* hexagonal FeSb (P6_3/mmc, hexagonal): PBEsol (remark: not the ground state) V/N 16.7 A^3/atom
* CdHgS2 (P3m1), at 6 GPa: PBE0 calculated band gap 2.10 eV